{"compound": "Sc2Cu6Zn", "space_group": "P-3m1", "method": "r2SCAN meta-GGA", "states at the Fermi level per eV per atom of its element (Sc 3d)": 0.96, "states at the Fermi level per eV per atom of its element (Cu 3d)": 0.11, "states at the Fermi level per eV per atom of its element (Zn 3d)": 0.012}
{"compound": "Ba2MgAu", "space_group": "Amm2", "method": "r2SCAN meta-GGA", "states at the Fermi level per eV per atom of its element (Ba 5d)": 0.99, "states at the Fermi level per eV per atom of its element (Au 5d)": 0.037}
{"compound": "YScBiTe", "space_group": "R3m", "method": "r2SCAN+rVV10", "states at the Fermi level per eV per atom of its element (Y 4d)": 0.73, "states at the Fermi level per eV per atom of its element (Sc 3d)": 0.50, "states at the Fermi level per eV per atom of its element (Bi 6s)": 0.003, "states at the Fermi level per eV per atom of its element (Bi 6p)": 0.045, "states at the Fermi level per eV per atom of its element (Te 5s)": 0.002, "states at the Fermi level per eV per atom of its element (Te 5p)": 0.034}
{"compound": "ScZr2Rh", "space_group": "Immm", "method": "r2SCAN meta-GGA", "states at the Fermi level per eV per atom of its element (Sc 3d)": 0.60, "states at the Fermi level per eV per atom of its element (Zr 4d)": 0.88, "states at the Fermi level per eV per atom of its element (Rh 4d)": 0.35}
{"compound": "CaPd2InGa", "space_group": "P4/nmm", "method": "r2SCAN meta-GGA", "states at the Fermi level per eV per atom of its element (Ca 3d)": 0.34, "states at the Fermi level per eV per atom of its element (Pd 4d)": 0.25, "states at the Fermi level per eV per atom of its element (In 5s)": 0.064, "states at the Fermi level per eV per atom of its element (In 5p)": 0.56, "states at the Fermi level per eV per atom of its element (Ga 4s)": 0.082, "states at the Fermi level per eV per atom of its element (Ga 4p)": 0.53}
{"compound": "V4RuIr5", "space_group": "P4/mmm", "method": "r2SCAN meta-GGA", "states at the Fermi level per eV per atom of its element (V 3d)": 1.29, "states at the Fermi level per eV per atom of its element (Ru 4d)": 1.18, "states at the Fermi level per eV per atom of its element (Ir 5d)": 0.55}
{"compound": "Ba2AlGe", "space_group": "Amm2", "method": "r2SCAN meta-GGA", "states at the Fermi level per eV per atom of its element (Ba 5d)": 0.37, "states at the Fermi level per eV per atom of its element (Al 3p)": 0.34, "states at the Fermi level per eV per atom of its element (Ge 4s)": 0.002, "states at the Fermi level per eV per atom of its element (Ge 4p)": 0.11}
{"compound": "Mg2PdAu8", "space_group": "C2/m", "method": "r2SCAN meta-GGA", "states at the Fermi level per eV per atom of its element (Pd 4d)": 0.20, "states at the Fermi level per eV per atom of its element (Au 5d)": 0.068}
{"compound": "AgIBr5", "space_group": "P-1", "method": "r2SCAN+rVV10", "states at the Fermi level per eV per atom of its element (Ag 4d)": 0.25, "states at the Fermi level per eV per atom of its element (I 5p)": 0.039, "states at the Fermi level per eV per atom of its element (Br 4p)": 0.16}
{"compound": "Sc2MgPd2", "space_group": "P4/mbm", "method": "r2SCAN meta-GGA", "states at the Fermi level per eV per atom of its element (Sc 3d)": 1.22, "states at the Fermi level per eV per atom of its element (Pd 4d)": 0.13}
{"compound": "La5CO4", "space_group": "Immm", "method": "r2SCAN meta-GGA", "states at the Fermi level per eV per atom of its element (La 5d)": 0.48, "states at the Fermi level per eV per atom of its element (La 4f)": 0.12, "states at the Fermi level per eV per atom of its element (C 2p)": 0.18, "states at the Fermi level per eV per atom of its element (O 2p)": 0.039}
{"compound": "Sc2TiCu", "space_group": "P4/mmm", "method": "r2SCAN meta-GGA", "states at the Fermi level per eV per atom of its element (Sc 3d)": 0.93, "states at the Fermi level per eV per atom of its element (Ti 3d)": 0.98, "states at the Fermi level per eV per atom of its element (Cu 3d)": 0.16}
{"compound": "Cr2Ni5Rh5", "space_group": "C2/m", "method": "r2SCAN meta-GGA", "states at the Fermi level per eV per atom of its element (Cr 3d)": 0.83, "states at the Fermi level per eV per atom of its element (Ni 3d)": 1.01, "states at the Fermi level per eV per atom of its element (Rh 4d)": 0.88}
{"compound": "Hg4TeSe3", "space_group": "Pmn21", "method": "r2SCAN+rVV10", "states at the Fermi level per eV per atom of its element (Hg 5d)": 0.001, "states at the Fermi level per eV per atom of its element (Te 5s)": 0.00, "states at the Fermi level per eV per atom of its element (Te 5p)": 0.011, "states at the Fermi level per eV per atom of its element (Se 4p)": 0.009}
{"compound": "Hg2SeS", "space_group": "P-4m2", "method": "r2SCAN+rVV10", "states at the Fermi level per eV per atom of its element (Hg 5d)": 0.002, "states at the Fermi level per eV per atom of its element (Se 4p)": 0.011, "states at the Fermi level per eV per atom of its element (S 3p)": 0.008}
{"compound": "Nb5V2Mo4", "space_group": "C2/m", "method": "r2SCAN meta-GGA", "states at the Fermi level per eV per atom of its element (Nb 4d)": 0.73, "states at the Fermi level per eV per atom of its element (V 3d)": 1.10, "states at the Fermi level per eV per atom of its element (Mo 4d)": 0.51}